## intermetallic Nb4TaAlMo2 [P4/mmm, No. 123]
r²SCAN results
remark: doubtful
energy of mixing from Nb2AlMo and Nb2TaMo in the Fm-3m structure: -30.33 meV/atom